DFT results

hexagonal lanthanum aluminum carbide LaAl<sub>3</sub>C<sub>3</sub> in P6<sub>3</sub>/mmc by PBEsol → B<sub>0</sub> 148 GPa